{"compound": "platinum diboride", "space_group": "Pmmn, No. 59", "method": "DFT (LDA)", "cell volume per atom [Å^3/atom]": 9.7}
{"compound": "Au5PSi", "space_group": "P4/mmm, No. 123", "method": "DFT-r2SCAN", "DOS within ~0.2 eV of EF [states/eV per atom]": 0.292}